Calculated properties

Task: estimate the LAK on r²SCAN geometries result for a Zn atom (neighbours O at 1.94 and 2.00 Å; H at 1.55 Å; nearest metal In at 2.93 Å; 1.55 Å from the defect) at an O vacancy holding one H (charge 0; as H on metal; the missing O was bonded to 1 In, 1 Ga and 1 Zn; nearest metals Zn at 2.1 Å, Ga at 2.2 Å, In at 2.3 Å, Zn at 2.8 Å and In at 3.0 Å) in low-density amorphous InGaZnO4 (5.24 g/cm³) (remark: not checked against measurements; a learned potential made the glass; the isotropic part lacks core polarization; this form is never the stable one in HSE06).
Answer: isotropic ⁶⁷Zn hyperfine coupling -17.0 MHz, principal ⁶⁷Zn hyperfine value (smallest in size) -13.3 MHz, principal ⁶⁷Zn hyperfine value (middle in size) -18.0 MHz and principal ⁶⁷Zn hyperfine value (largest in size) -19.8 MHz